Compound	Space group	Functional	Result	lab value
orthorhombic Ti2Pd2Cu	No. 63	DFT (r2SCAN)	formation energy per atom -0.45 eV per atom	-
monoclinic Ca2Au4Ga3	No. 12	DFT (r2SCAN)	magnetic moment 0.00 μB per atom	-
(11-20) corundum-type Ti2O3 surface	-	DFT (r2SCAN)	surface energy γ 1.45 J m-2	-
ilmenite CoMnO3	-	DFT (r2SCAN)	crystallographic density Dx 5.68 g/cm3; decomposition energy ΔEd (compound minus competing phases) -2 meV/atom; cohesive energy per atom 5.03 eV per atom	-
tetragonal CuCdF4	No. 140	DFT (r2SCAN)	bulk modulus B 104 GPa	-
orthorhombic In2O3	No. 46	hybrid DFT (HSE06)	formation energy per atom -1.49 eV per atom	In2O3 (C-M2O3 type, Ia-3): formation enthalpy -926 kJ/mol, or -1.92 eV/atom (298 K)
hexagonal SrNiO3	-	r2SCAN+U	crystallographic density Dx 5.44 g/cm3; decomposition energy ΔEd (compound minus competing phases) 17 meV/atom	-
(100) orthorhombic BaCaSi surface	No. 62	DFT (r2SCAN)	surface energy γ 0.58 J m-2	-